When a neutral Bi vacancy (site 2 of 3) in Bi3SbSTe5 in P1 (30-atom cell) is calculated with vdW-DF-cx (remark: doubtful: the moment doesn't fit the electron count, so bands are partly filled on this k-mesh), the computed largest energy gap near the Fermi level is 0.235 eV and the computed HOMO-LUMO energy gap ΔE_HL is 0.000 eV.
When ZnGa₂O₄ in I4₁/amd, No. 141 is calculated with HSE03, the computed largest energy gap near the Fermi level is 4.073 eV and the computed HOMO-LUMO energy gap ΔE_HL is 4.073 eV.
We ran PBE+D3(BJ) on WMoSe₃Te in P3m1, No. 156 and found that its computed largest energy gap near the Fermi level is 0.332 eV and its computed HOMO-LUMO energy gap ΔE_HL is 0.332 eV.
When Sb substituting for Si (site 1 of 2) in 4H-SiC in P63mc (1 in 16) is calculated with GFN1-xTB (tight binding), the computed largest energy gap near the Fermi level is 2.372 eV and the computed HOMO-LUMO energy gap ΔE_HL is 0.000 eV. In the lab, undoped SiC (4H, P63mc) shows a band gap of 3.1 eV (298 K).
We ran HSE06 hybrid DFT on CuFeMn₂O₆ in R3, No. 146 and found that its computed largest energy gap near the Fermi level is 0.796 eV, its computed HOMO-LUMO energy gap ΔE_HL is 0.796 eV and its largest atomic spin magnetic moment is 3.897 μB.
We ran HSE06 hybrid DFT on a P-for-Se substitution (P_Se) in wurtzite CdSe (1/18 substitution) and found that its computed largest energy gap near the Fermi level is 1.224 eV, its computed HOMO-LUMO energy gap ΔE_HL is 0.104 eV and its largest atomic spin magnetic moment is 0.156 μB. Measurements on undoped CdSe (α, P63mc) find a band gap of 1.74 eV (298 K).
We ran r2SCAN meta-GGA on a Si-for-Ga substitution (Si_Ga) (site 1 of 3) in Cu₄InGa₃O₈ in P2/m, No. 10 (1/6 substitution) and found that its computed largest energy gap near the Fermi level is 0.794 eV and its computed HOMO-LUMO energy gap ΔE_HL is 0.000 eV.
We ran DFT (PBEsol) on a neutral N vacancy (site 1 of 6) in InGa2Al3N6 in P1 (24-atom cell) (remark: doubtful: it relaxed to a cell whose proportions differ from the given one's by over 8%) and found that its computed largest energy gap near the Fermi level is 1.653 eV and its computed HOMO-LUMO energy gap ΔE_HL is 0.000 eV.